Within LAK on r2SCAN geometries, an O atom (bonded to 2 In and 1 Ga; 3.64 Å from the defect) at an O vacancy holding two H (charge 0; as two H on metals; the missing O was bonded to 3 In; nearest metals In at 1.9 Å, In at 2.1 Å, In at 2.1 Å, In at 3.7 Å and In at 3.7 Å) in a-In-Ga-O (cation ratio In:Ga = 3:1) (remark: such values missed their lab check; a learned potential made the glass) is found to have a ¹⁷O quadrupole coupling constant (C_Q) of 4.80 MHz.